trigonal Cd₄Hg₂STe₅ in P3m1, (0001) plane strained biaxially by +1%; M08-HX; calculated band gap: 2.53 eV